{"compound": "orthorhombic BaMnNiSbAs", "space_group": "#20", "method": "PBEsol", "remark": "doubtful: the cell and its end members may not have kept one structure", "energy of mixing ΔE_mix (reference states: BaMnNiAs2 and BaMnNiSb2, both in space group I-4m2) [meV/atom]": 9.732}